Sr2HgB2O6 (space group R-3m), on the lattice of Ba2HgB2O6 by GGA-PBE -> conduction-band effective mass 0.35 m0
InSc2Y3N6 (space group Cm, No. 8) by r²SCAN -> conduction-band effective mass 0.29 m0
ZnPbSeTe (space group R3m, No. 160) by GGA-PBEsol -> conduction-band effective mass 0.42 m0
Ga5P2As2Sb (space group Cm, No. 8), +2% biaxial strain in the (001) plane by GGA-PBEsol -> conduction-band effective mass 0.04 m0
TiLi2SiO5 (space group P4/nmm, No. 129), +1.5% biaxial strain in the (001) plane by GGA-PBEsol -> conduction-band effective mass 2.09 m0
PbSiC2 (space group P3m1) by GGA-PBE (remark: doubtful: the gap is so narrow that the bands may be inverted) -> conduction-band effective mass 0.08 m0
W2Se3S, two-dimensional structure, +2% biaxial strain in its plane by GGA-PBEsol -> conduction-band effective mass 0.31 m0
NbTaSc2O8 (space group I-4, No. 82) by r²SCAN -> conduction-band effective mass 2.36 m0
ReO3-type WO3, -4.5% uniaxial strain along [001], other dimensions held by GGA-PBEsol (remark: doubtful) -> conduction-band effective mass 0.23 m0; vs measured: unstrained WO3 (P21/c): electron mass = 0.9 m_e (298 K, approximate value)
Ti3SrBa2O9 (space group Cmmm, No. 65) by GLLB-SC -> conduction-band effective mass 0.77 m0
K2NiF4-type SnSr2O4 (space group I4/mmm, No. 139), +1.6% biaxial strain in the (110) plane, other dimensions held by r²SCAN -> conduction-band effective mass 0.36 m0
TiGeSi2O8 (space group P3m1), on the lattice of ZrGeSi2O8 by r²SCAN -> conduction-band effective mass 3.98 m0
AlBNP (space group P3m1) by GGA-PBEsol -> conduction-band effective mass 0.42 m0
GeSi2O6 (space group C2), -3% biaxial strain in the (001) plane by GGA-PBEsol -> conduction-band effective mass 0.51 m0
Sn2ZnCdO6 (space group R3, No. 146) by GGA-PBEsol -> conduction-band effective mass 0.18 m0
IrLiCs2C6N6 (space group Fm-3m, No. 225), +1.2% biaxial strain in the (001) plane by GGA-PBEsol -> conduction-band effective mass 0.56 m0
Rb2SBr3I3 (space group R3m, No. 160), +1.5% shear strain between [0001] and [1-100] by LDA (remark: doubtful) -> conduction-band effective mass 0.20 m0
Ga2BP3 (space group Cc, No. 9) by LDA -> conduction-band effective mass 0.29 m0
Hf5SiN8 (space group I-4, No. 82) by GGA-PBE -> conduction-band effective mass 1.48 m0
Li4SrSe2Br2 (space group P4/mmm), -1.5% uniaxial strain along [110] by PW91 -> conduction-band effective mass 0.61 m0
GeZnO2 (space group P4mm, No. 99) by LDA -> conduction-band effective mass 0.78 m0
Al7InN8 (space group P3m1, No. 156), +2% biaxial strain in the (10-10) plane by GGA-PBEsol -> conduction-band effective mass 0.43 m0
HfGeSi4N8 (space group Pm, No. 6), +2.4% biaxial strain in the (001) plane, other dimensions held by GGA-PBE -> conduction-band effective mass 0.88 m0
Sn4S2TeSe (space group Pm, No. 6), +2.4% biaxial strain in the (001) plane by optB88-vdW -> conduction-band effective mass 0.31 m0
TiHfSr2O6 (space group Pmm2, No. 25), +0.75% uniaxial strain along [100] by revPBE -> conduction-band effective mass 1.41 m0
Hf2ZrTiO8 (space group P2) by LDA -> conduction-band effective mass 0.89 m0
MoW3Se5Te3 (space group P3m1, No. 156) by rev-vdW-DF2 (remark: doubtful: the gap is so narrow that the bands may be inverted) -> conduction-band effective mass 0.71 m0
GeBiSb3Te7 (space group P3m1, No. 156) by r²SCAN -> conduction-band effective mass 0.20 m0
In2Zn2O5 (space group P6_3/mmc, No. 194) by GGA-PBEsol -> conduction-band effective mass 0.14 m0
HfO2 (space group Pca2_1, No. 29), +2% uniaxial strain along [100] by GGA-PBE (remark: doubtful) -> conduction-band effective mass 1.63 m0
PdYKO3 (space group Imm2, No. 44) by GGA-PBEsol -> conduction-band effective mass 0.47 m0
TiSnMn2O6 (space group R3, No. 146) by PBE+U -> conduction-band effective mass 0.49 m0